Simulation summary

- PtCu$_{5}$Al$_{6}$ (#47): PBEsol V/N 13.2 Å³ per atom